{"compound": "B19 CdAu", "space_group": "Pmma, no. 51", "method": "r²SCAN", "magnetization M [μB per atom]": 0.00}
{"compound": "hexagonal tin tungsten sulfide SnWS2", "space_group": "P6_3/mmc, no. 194", "method": "r²SCAN+rVV10", "magnetization M [μB per atom]": 0.00}
{"compound": "rhombohedral bismuth vanadium telluride Bi2VTe4", "space_group": "R-3m, no. 166", "method": "r²SCAN+rVV10", "remark": "the magnetic order is undecided", "magnetization M [μB per atom]": 0.43}
{"compound": "orthorhombic Al2MgAs2Se", "space_group": "Imm2, no. 44", "method": "r²SCAN+rVV10", "magnetization M [μB per atom]": 0.00}
{"compound": "trigonal WBSe3", "space_group": "P3m1, no. 156", "method": "r²SCAN+rVV10", "magnetization M [μB per atom]": 0.00}
{"compound": "KIn2PTe2", "space_group": "P-4m2", "method": "r²SCAN+rVV10", "magnetization M [μB per atom]": 0.00}
{"compound": "zinc-blende Ge0.5Si0.5", "space_group": "F-43m, no. 216", "method": "HSE", "magnetization M [μB per atom]": 0.00}
{"compound": "Si2TeS3", "space_group": "P21", "method": "r²SCAN+rVV10", "magnetization M [μB per atom]": 0.00}